At the HSE12 level, the C54 RuAl2 (100) surface (3.5 Å thin film) (remark: doubtful: it includes the strain energy of another functional's geometry) shows a surface energy per unit area of 2.39 J/m^2.

According to r2SCAN meta-GGA, the Cd3Zn2S3Se2 (100) surface [Imm2, No. 44] (6.0 Å thin film) has a surface energy per unit area of 0.46 J/m^2.

At the SevenNet-0 (machine-learned potential) level, the YO2 (010) surface [C2/m, No. 12] (5.6 Å thin film) shows a surface energy per unit area of 1.16 J/m^2.

According to SevenNet-0 (machine-learned potential), the MgZrRuRh (110) surface [F-43m, No. 216] (8.9 Å thin film) has a surface energy per unit area of 1.61 J/m^2.

At the r2SCAN+rVV10 level, the Ta3Mo8 (001) surface [C2/m, No. 12] (11.9 Å thin film) shows a surface energy per unit area of 3.79 J/m^2.

At the r2SCAN+rVV10 level, the (101) surface of Hf5Ru4Ni [P4/mmm] (12.5 Å film) (remark: doubtful: it includes the strain energy of another functional's geometry) shows a surface energy per unit area of 3.10 J/m^2.

At the rMS-RPBEl level, the (001) surface of HfCrP [Pnma] (3.7 Å film) (remark: doubtful: it includes the strain energy of another functional's geometry) shows a surface energy per unit area of 2.25 J/m^2.

At the DFT (PBEsol) level, the ScSeS (001) surface [C2/m, No. 12] (20.2 Å thin film) shows a surface energy per unit area of 0.39 J/m^2.